Calculated properties

amorphous Ga-Zn oxide (Ga:Zn = 5:1), Ga atom (bonded to 4 O; 3.30 Å from the defect) at an O vacancy holding two H (charge +2; as one H on metal and a hydroxyl; the missing O was bonded to 2 Ga and 1 Zn; nearest metals Ga at 1.8 Å, Ga at 2.1 Å, Zn at 2.5 Å, Ga at 2.9 Å and Ga at 3.1 Å) by LAK on r2SCAN geometries (remark: such values missed their lab check; a learned potential made the glass; the sign means little, as η is near 1) -> gallium-71 quadrupolar coupling C_Q 19.9 MHz
amorphous Ga2O3, Ga atom (bonded to 5 O; 3.19 Å from the defect) at an O vacancy (charge 0; the missing O was bonded to 3 Ga; nearest metals Ga at 1.4 Å, Ga at 1.5 Å, Ga at 2.8 Å, Ga at 3.2 Å and Ga at 3.3 Å) by HSE06 on r2SCAN geometries (remark: such values missed their lab check; a learned potential made the glass; the sign means little, as η is near 1) -> gallium-71 quadrupolar coupling C_Q -14.6 MHz
amorphous Ga-Zn mixed oxide with a molar Ga-to-Zn ratio of 2:1, Ga atom (bonded to 4 O at 1.81 to 1.90 Å) (the higher in coupling of 2 such), non-defective cell, melt-quench realization 8 by r2SCAN with semicore states (remark: such values missed their lab check; a learned potential made the glass) -> gallium-71 quadrupolar coupling C_Q 14.8 MHz
amorphous Ga-Zn mixed oxide with a molar Ga-to-Zn ratio of 1:2, Ga atom (bonded to 4 O; 3.02 Å from the defect) at interstitial H (charge -1; as a hydroxyl; nearest metals Zn at 2.3 Å, Zn at 2.4 Å, Zn at 2.6 Å, Zn at 2.7 Å and Ga at 3.0 Å) by HSE06 on r2SCAN geometries (remark: such values missed their lab check; a learned potential made the glass; metals trap two of the electrons, and in HSE06 such forms are almost never as stable as charge +1; includes a lasting rearrangement of the glass) -> gallium-71 quadrupolar coupling C_Q 21.1 MHz
amorphous In-Ga mixed oxide with a molar In-to-Ga ratio of 1:5, Ga atom (neighbours O at 1.84, 1.85 and 1.89 Å; H at 1.57 Å; nearest metal Ga at 2.95 Å; 1.57 Å from the defect) at an O vacancy holding one H (charge -1; as H on metal; the missing O was bonded to 3 Ga; nearest metals Ga at 1.4 Å, Ga at 1.9 Å, Ga at 2.0 Å, Ga at 3.2 Å and Ga at 3.5 Å) by HSE06 on r2SCAN geometries (remark: such values missed their lab check; a learned potential made the glass; metals trap two of the electrons, and in HSE06 such forms are almost never as stable as charge +1) -> gallium-71 quadrupolar coupling C_Q -19.5 MHz, electric-field-gradient (EFG) asymmetry η 0.60
amorphous In-Ga-Zn oxide (In:Ga:Zn = 3:1:2), Ga atom (bonded to 4 O; 3.03 Å from the defect) at an O vacancy holding two H (charge 0; as two H on metals; the missing O was bonded to 4 In; nearest metals In at 2.1 Å, In at 2.2 Å, In at 2.5 Å, In at 2.5 Å and Ga at 3.6 Å) by r²SCAN (remark: such values missed their lab check; a learned potential made the glass) -> gallium-71 quadrupolar coupling C_Q 10.1 MHz, electric-field-gradient (EFG) asymmetry η 0.79
amorphous Ga-Zn mixed oxide with a molar Ga-to-Zn ratio of 1:1, Ga atom (bonded to 4 O; 3.90 Å from the defect) at an O vacancy holding one H (charge +1; as H on metal; the missing O was bonded to 1 Ga and 2 Zn; nearest metals Zn at 1.7 Å, Zn at 2.0 Å, Ga at 2.9 Å, Ga at 3.0 Å and Ga at 3.4 Å) by r²SCAN (remark: such values missed their lab check; a learned potential made the glass) -> gallium-71 quadrupolar coupling C_Q 15.8 MHz, electric-field-gradient (EFG) asymmetry η 0.82
amorphous InGaZnO_x (In/Ga/Zn molar ratio 3/2/1), Ga atom (bonded to 5 O; 3.77 Å from the defect) at interstitial H (charge -1; as H on metal; nearest metals In at 1.8 Å, Ga at 2.5 Å, Zn at 2.7 Å, In at 3.0 Å and Ga at 3.1 Å) by LAK on r2SCAN geometries (remark: such values missed their lab check; a learned potential made the glass; usually not the lowest form at this charge) -> gallium-71 quadrupolar coupling C_Q -18.9 MHz
amorphous In-Ga mixed oxide with a molar In-to-Ga ratio of 1:2, Ga atom (bonded to 5 O; 3.92 Å from the defect) at an O vacancy (charge +2; the missing O was bonded to 1 In and 2 Ga; nearest metals Ga at 2.0 Å, Ga at 2.3 Å, In at 2.5 Å, Ga at 2.9 Å and Ga at 3.1 Å) by LAK on r2SCAN geometries (remark: such values missed their lab check; a learned potential made the glass) -> gallium-71 quadrupolar coupling C_Q 23.7 MHz
amorphous In-Ga-Zn oxide (In:Ga:Zn = 1:3:2), Ga atom (bonded to 4 O; 3.33 Å from the defect) at interstitial H (charge +1; as a hydroxyl; nearest metals Ga at 2.5 Å, Ga at 2.5 Å, Ga at 3.3 Å, Zn at 3.4 Å and Ga at 3.5 Å) by HSE06 on r2SCAN geometries (remark: such values missed their lab check; a learned potential made the glass) -> gallium-71 quadrupolar coupling C_Q 20.9 MHz
amorphous InGaZnO_x (In/Ga/Zn molar ratio 1/4/1), Ga atom (bonded to 4 O; 3.54 Å from the defect) at an O vacancy holding one H (charge +1; as H on metal; the missing O was bonded to 1 In and 3 Ga; nearest metals Ga at 1.9 Å, Ga at 2.1 Å, Ga at 2.5 Å, In at 2.5 Å and Ga at 3.2 Å) by r²SCAN (remark: such values missed their lab check; a learned potential made the glass) -> gallium-71 quadrupolar coupling C_Q 13.6 MHz, electric-field-gradient (EFG) asymmetry η 0.72
amorphous InGaZnO_x (In/Ga/Zn molar ratio 2/3/1), Ga atom (bonded to 4 O; 2.26 Å from the defect) at interstitial H (charge -1; as H on metal; nearest metals Ga at 1.6 Å, Ga at 2.3 Å, Ga at 2.5 Å, Ga at 2.7 Å and Ga at 3.0 Å) by HSE06 on r2SCAN geometries (remark: such values missed their lab check; a learned potential made the glass; usually not the lowest form at this charge; the sign means little, as η is near 1) -> gallium-71 quadrupolar coupling C_Q -10.3 MHz